Calculated properties

- Ni4Pd3Fe [I4/mmm, #139]: PET-OMat-S (machine-learned potential) Hill shear modulus 76.31 GPa, polycrystalline Young's modulus (Hill) 199.7 GPa, c11 241.3 GPa, c12 140.6 GPa, c13 142.9 GPa, c33 225.9 GPa
- In3BAs4 [Cm, #8]: SevenNet-l3i5+D3(BJ) (machine-learned potential) Hill shear modulus 16.61 GPa, polycrystalline Young's modulus (Hill) 43.76 GPa, Poisson's ratio (Hill) 0.318, theoretical Vickers hardness (Hv, empirical model) 2.508 GPa, polycrystalline longitudinal elastic wave velocity vl 3.309 km/s, transverse acoustic velocity vT in polycrystalline form 1.711 km/s
- Ge8H26Al2N4 [P-1, #2]: rVV10 Hill shear modulus 5.44 GPa, polycrystalline Young's modulus (Hill) 13.66 GPa, Poisson's ratio (Hill) 0.256
- IrTi2 [I4/mcm, #140]: PET-OMAD-S (machine-learned potential) Hill shear modulus 16.34 GPa, polycrystalline Young's modulus (Hill) 47.21 GPa, c11 165.8 GPa, c12 162.0 GPa, c13 96.67 GPa, c33 236.1 GPa
- MnInCu2Se4 [I-42m, #121]: MACE-MPA-0 (machine-learned potential) Hill shear modulus 15.57 GPa, polycrystalline Young's modulus (Hill) 42.62 GPa, c11 63.79 GPa, c12 48.79 GPa, c13 47.47 GPa, c33 70.84 GPa
- In5Ga3Sb8 [C2/m]: SevenNet-0 (machine-learned potential) Hill shear modulus 17.27 GPa, polycrystalline Young's modulus (Hill) 46.07 GPa, Poisson's ratio (Hill) 0.334, polycrystalline longitudinal elastic wave velocity vl 3.217 km/s, transverse acoustic velocity vT in polycrystalline form 1.606 km/s, θD^el 178.3 K
- CoLaAs [I41md, #109], lattice fixed to that of LaPtAs: MACE-MPA-0 (machine-learned potential) Hill shear modulus 33.17 GPa, polycrystalline Young's modulus (Hill) 81.33 GPa, c11 90.79 GPa, c12 26.07 GPa, c13 26.64 GPa, c33 106.3 GPa
- cadmium iron oxide [Imma, #74]: DFT (r2SCAN) Hill shear modulus 61.43 GPa, polycrystalline Young's modulus (Hill) 164.9 GPa, highest spin moment of any atom 3.934 μ_B, Poisson's ratio (Hill) 0.342, polycrystalline longitudinal elastic wave velocity vl 6.594 km/s